DFT results

| Crystal | Space group | Case | observed | Functional | Result |
|---|---|---|---|---|---|
| PtSnS4 | P2/c | - | - | Boltzmann equation in r2SCAN+rVV10 | coherence fraction κC/(κP + κC) at 300 K from r2SCAN BTE calculations 1.00 %; κph anisotropy ratio (max/min, 300 K, r2SCAN-BTE) 20.58; smallest principal value of the lattice thermal conductivity tensor at 300 K from the Boltzmann transport equation with r²SCAN 1.63 W/m-K; average frequency-normalised phonon linewidth at 300 K (Boltzmann transport, r2SCAN) 0.80 %; average lattice thermal conductivity at 300 K (r2SCAN+rVV10) 21.9 W/m-K |
| ordered Sn0.5Ge0.5O2 | Cmmm | - | - | Boltzmann equation in r2SCAN | coherence fraction κC/(κP + κC) at 300 K from r2SCAN BTE calculations 1.00 %; κph anisotropy ratio (max/min, 300 K, r2SCAN-BTE) 1.49; smallest principal value of the lattice thermal conductivity tensor at 300 K from the Boltzmann transport equation with r²SCAN 25.78 W/m-K; average frequency-normalised phonon linewidth at 300 K (Boltzmann transport, r2SCAN) 1.10 %; κl,avg at T = 300 K (r²SCAN) 33.2 W/m-K |
| BeB2O4 | P2_1/c | - | - | Boltzmann equation in r2SCAN | coherence fraction κC/(κP + κC) at 300 K from r2SCAN BTE calculations 0.40 %; κph anisotropy ratio (max/min, 300 K, r2SCAN-BTE) 1.45; smallest principal value of the lattice thermal conductivity tensor at 300 K from the Boltzmann transport equation with r²SCAN 91.66 W/m-K; average frequency-normalised phonon linewidth at 300 K (Boltzmann transport, r2SCAN) 0.23 %; κl,avg at T = 300 K (r²SCAN) 108.8 W/m-K |
| ordered Mg0.75Cd0.25Sb2 | P1 | - | - | Boltzmann equation in r2SCAN+rVV10 | coherence fraction κC/(κP + κC) at 300 K from r2SCAN BTE calculations 1.21 %; κph anisotropy ratio (max/min, 300 K, r2SCAN-BTE) 1.32; smallest principal value of the lattice thermal conductivity tensor at 300 K from the Boltzmann transport equation with r²SCAN 2.59 W/m-K; average frequency-normalised phonon linewidth at 300 K (Boltzmann transport, r2SCAN) 1.18 %; mean κ_lat at T = 300 K obtained by solving the phonon Boltzmann equation with r2SCAN force constants 2.98 W/m-K |
| NiPtS2Br2 | P-3m1 | - | - | Boltzmann equation in r2SCAN+rVV10 | coherence fraction κC/(κP + κC) at 300 K from r2SCAN BTE calculations 0.51 %; mean phonon Γ/ω (r2SCAN+vdW, 300 K) 0.7 % |
| Ge7Se | C2/m | - | - | Boltzmann equation in r2SCAN+rVV10 | coherence fraction κC/(κP + κC) at 300 K from r2SCAN BTE calculations 3.19 %; r2SCAN average phonon linewidth-to-frequency ratio at 300 K 0.9 % |
| ordered HgAs0.75P1.25 | P1 | - | - | Boltzmann equation in r2SCAN+rVV10 | coherence fraction κC/(κP + κC) at 300 K from r2SCAN BTE calculations 4.32 %; κph anisotropy ratio (max/min, 300 K, r2SCAN-BTE) 1.36; smallest principal value of the lattice thermal conductivity tensor at 300 K from the Boltzmann transport equation with r²SCAN 1.13 W/m-K; average frequency-normalised phonon linewidth at 300 K (Boltzmann transport, r2SCAN) 1.48 %; mean κ_lat at T = 300 K obtained by solving the phonon Boltzmann equation with r2SCAN force constants 1.29 W/m-K |
| TlCu2SbS4 | C222 | - | - | Boltzmann equation in r2SCAN | coherence fraction κC/(κP + κC) at 300 K from r2SCAN BTE calculations 25.91 %; average frequency-normalised phonon linewidth at 300 K (Boltzmann transport, r2SCAN) 4.53 % |
| BaLaGa3O7 | Cmm2 | - | - | Boltzmann equation in r2SCAN | coherence fraction κC/(κP + κC) at 300 K from r2SCAN BTE calculations 26.17 %; κph anisotropy ratio (max/min, 300 K, r2SCAN-BTE) 1.17; smallest principal value of the lattice thermal conductivity tensor at 300 K calculated with the r²SCAN functional 1.70 W/m-K; average frequency-normalised phonon linewidth at 300 K (Boltzmann transport, r2SCAN) 3.75 %; mean κ_lat at T = 300 K obtained by solving the phonon Boltzmann equation with r2SCAN force constants 1.83 W/m-K |
| Sc3InS6 | R3 | - | - | Boltzmann equation in r2SCAN | coherence fraction κC/(κP + κC) at 300 K from r2SCAN BTE calculations 10.02 %; κph anisotropy ratio (max/min, 300 K, r2SCAN-BTE) 1.14; smallest principal value of the lattice thermal conductivity tensor at 300 K from the Boltzmann transport equation with r²SCAN 2.75 W/m-K; average frequency-normalised phonon linewidth at 300 K (Boltzmann transport, r2SCAN) 2.32 %; κl,avg at T = 300 K (r²SCAN) 2.9 W/m-K |
| BeGeN2 | Pmc2_1 | - | - | Boltzmann equation in r2SCAN | coherence fraction κC/(κP + κC) at 300 K from r2SCAN BTE calculations 0.00 %; κph anisotropy ratio (max/min, 300 K, r2SCAN-BTE) 1.98; smallest principal value of the lattice thermal conductivity tensor at 300 K from the Boltzmann transport equation with r²SCAN 64.32 W/m-K; average frequency-normalised phonon linewidth at 300 K (Boltzmann transport, r2SCAN) 0.20 %; κl,avg at T = 300 K (r²SCAN) 86.9 W/m-K |
| K6NaGeVO8 | P2_1 | - | - | Boltzmann equation in r2SCAN | coherence fraction κC/(κP + κC) at 300 K from r2SCAN BTE calculations 53.12 %; κph anisotropy ratio (max/min, 300 K, r2SCAN-BTE) 1.37; smallest principal value of the lattice thermal conductivity tensor at 300 K from the Boltzmann transport equation with r²SCAN 0.62 W/m-K; average frequency-normalised phonon linewidth at 300 K (Boltzmann transport, r2SCAN) 7.03 %; κl,avg at T = 300 K (r²SCAN) 0.77 W/m-K |
| VS3 | P21/m | - | - | Boltzmann equation in r2SCAN+rVV10 | coherence fraction κC/(κP + κC) at 300 K from r2SCAN BTE calculations 1.75 %; average frequency-normalised phonon linewidth at 300 K (Boltzmann transport, r2SCAN) 1.95 % |
| full-Heusler Ru2TiGe | - | - | - | Boltzmann equation in r2SCAN | coherence fraction κC/(κP + κC) at 300 K from r2SCAN BTE calculations 0.00 %; average frequency-normalised phonon linewidth at 300 K (Boltzmann transport, r2SCAN) 0.30 % |
| CsSnBi | Cmc2_1 | - | - | Boltzmann equation in r2SCAN | coherence fraction κC/(κP + κC) at 300 K from r2SCAN BTE calculations 3.76 %; κph anisotropy ratio (max/min, 300 K, r2SCAN-BTE) 2.33; smallest principal value of the lattice thermal conductivity tensor at 300 K from the Boltzmann transport equation with r²SCAN 0.51 W/m-K; average frequency-normalised phonon linewidth at 300 K (Boltzmann transport, r2SCAN) 1.65 %; κl,avg at T = 300 K (r²SCAN) 0.95 W/m-K |
| Gd2Si2O7 | P2_1/c | - | - | Boltzmann equation in r2SCAN | coherence fraction κC/(κP + κC) at 300 K from r2SCAN BTE calculations 14.78 %; average frequency-normalised phonon linewidth at 300 K (Boltzmann transport, r2SCAN) 1.84 % |
| GdMgRuB6 | P2/m | - | - | Boltzmann equation in r2SCAN | coherence fraction κC/(κP + κC) at 300 K from r2SCAN BTE calculations 1.80 %; average frequency-normalised phonon linewidth at 300 K (Boltzmann transport, r2SCAN) 0.61 % |
| Be2Si2As3P | C2 | - | - | Boltzmann equation in r2SCAN | coherence fraction κC/(κP + κC) at 300 K from r2SCAN BTE calculations 0.05 %; κph anisotropy ratio (max/min, 300 K, r2SCAN-BTE) 1.05; smallest principal value of the lattice thermal conductivity tensor at 300 K from the Boltzmann transport equation with r²SCAN 88.47 W/m-K; average frequency-normalised phonon linewidth at 300 K (Boltzmann transport, r2SCAN) 0.28 %; κl,avg at T = 300 K (r²SCAN) 90.72 W/m-K |
| Sr3Eu3Mg2Si4O16 | P2/c | temperature: 300 | - | Boltzmann equation in r2SCAN | coherence fraction κC/(κP + κC) at 300 K from r2SCAN BTE calculations 47.71 % |
| NaTaO2 | P6_3/mmc | - | - | Boltzmann equation in r2SCAN | coherence fraction κC/(κP + κC) at 300 K from r2SCAN BTE calculations 0.00 %; κph anisotropy ratio (max/min, 300 K, r2SCAN-BTE) 11.63; smallest principal value of the lattice thermal conductivity tensor at 300 K from the Boltzmann transport equation with r²SCAN 5.60 W/m-K; average frequency-normalised phonon linewidth at 300 K (Boltzmann transport, r2SCAN) 0.90 %; κl,avg at T = 300 K (r²SCAN) 45.3 W/m-K |
| LaIn3S6 | P2_1/m | - | - | Boltzmann equation in r2SCAN | coherence fraction κC/(κP + κC) at 300 K from r2SCAN BTE calculations 22.00 %; κph anisotropy ratio (max/min, 300 K, r2SCAN-BTE) 2.16; smallest principal value of the lattice thermal conductivity tensor at 300 K from the Boltzmann transport equation with r²SCAN 0.83 W/m-K; average frequency-normalised phonon linewidth at 300 K (Boltzmann transport, r2SCAN) 4.20 %; mean κ_lat at T = 300 K obtained by solving the phonon Boltzmann equation with r2SCAN force constants 1.29 W/m-K |
| Rb2Na2Sn2Sb2BrCl | P-3m1 | - | - | Boltzmann equation in r2SCAN+rVV10 | coherence fraction κC/(κP + κC) at 300 K from r2SCAN BTE calculations 9.88 %; κph anisotropy ratio (max/min, 300 K, r2SCAN-BTE) 1.60; smallest principal value of the lattice thermal conductivity tensor at 300 K from the Boltzmann transport equation with r²SCAN 0.84 W/m-K; average frequency-normalised phonon linewidth at 300 K (Boltzmann transport, r2SCAN) 4.52 %; mean κ_lat at T = 300 K obtained by solving the phonon Boltzmann equation with r2SCAN force constants 1.18 W/m-K |
| 3C-SiC | F-43m | - | thermal conductivity = 490 W/(m K) (β (3C), single crystal, 300 K) | Boltzmann equation in r2SCAN | coherence fraction κC/(κP + κC) at 300 K from r2SCAN BTE calculations 1.00 %; κph anisotropy ratio (max/min, 300 K, r2SCAN-BTE) 1.00; smallest principal value of the lattice thermal conductivity tensor at 300 K from the Boltzmann transport equation with r²SCAN 491.53 W/m-K; r2SCAN average phonon linewidth-to-frequency ratio at 300 K 0.1 %; κl,avg at T = 300 K (r²SCAN) 491.53 W/m-K |
| Mg4ZrN4 | P-1 | - | - | Boltzmann equation in r2SCAN | coherence fraction κC/(κP + κC) at 300 K from r2SCAN BTE calculations 8.07 %; κph anisotropy ratio (max/min, 300 K, r2SCAN-BTE) 1.34; smallest principal value of the lattice thermal conductivity tensor at 300 K from the Boltzmann transport equation with r²SCAN 5.86 W/m-K; r2SCAN average phonon linewidth-to-frequency ratio at 300 K 2.2 %; mean κ_lat at T = 300 K obtained by solving the phonon Boltzmann equation with r2SCAN force constants 6.69 W/m-K |